Calculated properties

SiH(CH3)3* → SiH(CH3)2* + CH3* on Mo(110) precovered with 10.7 O atoms/nm², 1.12 nm² cell; harmonic transition-state theory on optB88-vdW//rev-vdW-DF2 (remark: the same calculation in rev-vdW-DF2 missed its lab check on clean surfaces' barriers; the layer has a lower arrangement that the search missed; a lower path, on which other bonds change too, may exist; may be too fast, as any rise to the separated fragments isn't counted; further bonds break past the saddle); log10 of the forward rate constant in s⁻¹ (200 °C) -8.6; log10 of the forward rate constant in s⁻¹ (300 °C) -5.1; log10 of the forward rate constant in s⁻¹ (400 °C) -2.6; log10 of the reaction probability per collision from the gas (300 °C, if the layer doesn't block it) -10.6
CH3CH(CH3)OH* → CH3CH(CH2)OH* + H* on Ru(0001) already carrying 9.8 × 10¹⁴ O adatoms/cm², 1.02 nm² cell; harmonic transition-state theory on rev-vdW-DF2 (remark: this method missed its lab check on clean surfaces' barriers; the barrier may be too high, as the path starts above the reactants' lowest state; may be too fast, as any rise to the separated fragments isn't counted); log10 of the forward rate constant in s⁻¹ (200 °C) 2.4; log10 of the forward rate constant in s⁻¹ (300 °C) 4.0; log10 of the forward rate constant in s⁻¹ (400 °C) 5.1
the reaction Rh(hfac)(CO)2* → Rh(CO)2* + hfac* on Rh(211) precovered with 4.5 Si per nm², 1.78 nm² cell, hfac: hexafluoroacetylacetonate; harmonic transition-state theory on RPBE//rev-vdW-DF2 (remark: DFT didn't follow the whole path; may be too fast, as any rise to the separated fragments isn't counted); log10 of the forward rate constant in s⁻¹ (200 °C) 9.7; log10 of the forward rate constant in s⁻¹ (300 °C) 10.2; log10 of the forward rate constant in s⁻¹ (400 °C) 10.6; log10 of the reaction probability per collision from the gas (300 °C) -5.8
CHCCCHCCO* → CHCCCHC* + CO* on Ir(100); harmonic transition-state theory on r2SCAN+rVV10//rev-vdW-DF2 (remark: the same calculation in rev-vdW-DF2 missed its lab check on barriers); log10 of the forward rate constant in s⁻¹ (200 °C) 8.0; log10 of the forward rate constant in s⁻¹ (300 °C) 9.0; log10 of the forward rate constant in s⁻¹ (400 °C) 9.7; log10 of the backward rate constant in s⁻¹ (300 °C, per site at unit coverages) 3.6
reaction AlH(CH3)2* → AlH(CH3)* + CH3* on Al/Ni-terminated NiAl(110) precovered with 2.4 dmap per nm², 1.64 nm² cell, dmap: 1-dimethylamino-2-propoxide; harmonic transition-state theory on rev-vdW-DF2 (remark: this method missed its lab check on clean surfaces' barriers; the layer rearranges into a higher form than its reference, and a lower one may exist; an adsorbed state may be short-lived; the layer has a lower arrangement that the search missed); log10 of the forward rate constant in s⁻¹ (200 °C) 5.0; log10 of the forward rate constant in s⁻¹ (300 °C) 6.3; log10 of the forward rate constant in s⁻¹ (400 °C) 7.3
CH3CHCH2* → CH3CCH2* + H* on Al/Cu-terminated θ-CuAl2(101); harmonic transition-state theory on r2SCAN+rVV10//rev-vdW-DF2 (remark: the same calculation in rev-vdW-DF2 missed its lab check on barriers); log10 of the forward rate constant in s⁻¹ (200 °C) 3.9; log10 of the forward rate constant in s⁻¹ (300 °C) 5.5; log10 of the forward rate constant in s⁻¹ (400 °C) 6.7; log10 of the backward rate constant in s⁻¹ (300 °C, per site at unit coverages) 1.2; log10 of the reaction probability per collision from the gas (300 °C) -7.7
the reaction HfH(NH2)* → Hf(NH2)* + H* on Hf/N-terminated HfN(100); harmonic transition-state theory on RPBE//rev-vdW-DF2; log10 of the forward rate constant in s⁻¹ (200 °C) 0.1; log10 of the forward rate constant in s⁻¹ (300 °C) 2.4; log10 of the forward rate constant in s⁻¹ (400 °C) 4.0; log10 of the backward rate constant in s⁻¹ (300 °C, per site at unit coverages) 9.5
the reaction SiH* → H* + Si* on Si/Ti-terminated Ti5Si3(0001); harmonic transition-state theory on optB88-vdW//rev-vdW-DF2 (remark: the same calculation in rev-vdW-DF2 missed its lab check on barriers; the program warned about an electronic state; the barrier may be too low, as DFT didn't follow the whole path); log10 of the forward rate constant in s⁻¹ (200 °C) 10.3; log10 of the forward rate constant in s⁻¹ (300 °C) 10.7; log10 of the forward rate constant in s⁻¹ (400 °C) 11.1; log10 of the backward rate constant in s⁻¹ (300 °C, per site at unit coverages) 3.3